amorphous Si3N4 with 4.3 NH2 and 4.3 NH per nm², reaction RuO4 → RuO4* (in which the surface's Si-N bond parts) at a full inhibitor layer of octylphosphonic acid (bound by OctPO3H2 + NH2* → PC8H18O3* + NH3; 4.3 per nm²), less one molecule per cell,, 1.16 nm² cell, gas at 10 Pa
functional: transition-state theory on r2SCAN+rVV10
remark: not checked against measurements; a structure isn't fully relaxed; from a constrained structure, not a true saddle; its edge-sharing tetrahedra may be unusually reactive; its electronic state is in doubt; one patch of a glass that a learned potential made; other bonds change too; the reference layer relaxed to a lower form; the slab has a lower form; with estimated vibrations
lg(A/s⁻¹) for the forward reaction of the adsorbed reactant, T = 250 °C: 12.3
decadic logarithm of the rate coefficient in s⁻¹ for reaction out of the adsorbed state at 250 °C: -41.0

fluorinated (-111) surface of monoclinic HfO2 with 18.3 fluorine atoms per square nanometer, one impact of a neutral 25 eV Ar atom, incident along the normal, aimed at a point 0.1 Å from the middle of the widest gap between the top atoms, on a line that passes 1.73 Å from F 1.0 Å above the top and 1.85 Å from F 0.3 Å above the top, slab at 0 K
functional: r2SCAN+rVV10 on r2SCAN geometries
remark: not checked against measurements; one trajectory, not a mean; too near zero to tell its sign
E_final − E_initial (relaxed slab + outgoing species at rest vs. untouched slab + free projectile): 0.02 eV

Al2Cu [I4/mcm, #140], freestanding [001]-oriented nanowire, 0.48 nm in diameter,, 6 atoms/cell, cell formula Al4Cu2, 300 K, I ∥ wire axis
functional: RPBE on rescaled r2SCAN geometries
remark: not checked against measurements
ballistic conductance at -0.2 eV relative to the Fermi level: 3.08 G₀
ballistic conductance at -0.1 eV relative to the Fermi level: 2.67 G₀
ballistic conductance at +0.1 eV relative to the Fermi level: 2.42 G₀
ballistic conductance at +0.2 eV relative to the Fermi level: 3.91 G₀

α-cristobalite SiO2(101) with 4.9 single silanols per nm², etch step (*O)3TiF + HF(g) → (*O)2TiF2···*OH (HF adding across the Ti-O back bond; Ti in place of the reacting Si atom), 1.63 nm² cell
functional: HSE06-D3(BJ)//r2SCAN+rVV10
computed pre-reaction bandgap of the thin slab with surface states: 6.39 eV
vacuum-referenced highest occupied eigenvalue of the slab prior to the step: -9.16 eV
LUMO level of the slab before the etch step (E_vac = 0): -2.77 eV
computed thin-slab band gap including surface states at the transition state: 5.95 eV
computed E_gap (thin slab, incl. surface states, products adsorbed): 5.99 eV

amorphous Al2O3 with 7.2 OH per 100 Å² of surface, reaction [C5H7O2]* + MoOCl4 → Cl* + [C5H7O2]MoOCl3* at a full inhibitor layer of acetylacetone (enol) (bound by Hacac + OH* → C5H7O2* + H2O; 3.6 per nm²), supercell area of 1.11 nm²
functional: HSE06-D3(BJ)//r2SCAN+rVV10
remark: not checked against measurements; a higher saddle may lie on the way; an unconfirmed saddle; one patch of a glass that a learned potential made; the slab has a lower form
apparent activation energy relative to the separated reactants: 2.21 eV

InGaZnO4 (R3m) with Sb on 25% of the Ga sites (3.1×10²¹ cm⁻³), crystal with Ga and Zn in separate layers, periodic array of neutral dopants, at the undoped r2SCAN lattice, no spin-orbit coupling
functional: LAK on r2SCAN geometries
remark: not checked against measurements
computed mean energy of the Sb s level in the gap (above the valence band edge): 1.67 eV
computed bottom of the Sb s level in the gap (above the valence band edge): 1.03 eV
computed top of the Sb s level in the gap (above the valence band edge): 1.93 eV
filling of the Sb s level in the gap: 100 %
share on Sb of the Sb s level in the gap: 32 %

the transition state of the gas-phase protolysis SiHCl3 + HCOOH → SiCl3OCHO + H2, singlet path
functional: ωB97X-D3(BJ)
modulus of the imaginary frequency ω‡: 790 1/cm
r(Si–H) for the extra bond linking the two reactants: 2.28 Å
MBO of the extra Si–H bond between the two reactants: 0.13
sum of Hirshfeld atomic charges Σq over the fragment from reactant 1: -0.19 e

O-site-doped In2O3 (Ia-3) with [F]/([F] + [O]) = 2.08% (9.5×10²⁰ cm⁻³), periodically repeated neutral dopants, lattice constants fixed at the undoped r2SCAN values, no SOC
functional: TASK on r2SCAN geometries
remark: the same calculation in HSE06 missed its lab check
computed shift in band-gap energy when the undoped host is given as many electrons, balanced by a uniform positive background charge: -0.053 eV
increase in the absorption threshold energy on adding the same number of electrons to the undoped host in jellium: 1.084 eV
m*_opt (undoped host + jellium, same electron concentration): 0.395 m₀
unscreened ω_p of the jellium-compensated pristine host at equal electron concentration: 1.83 eV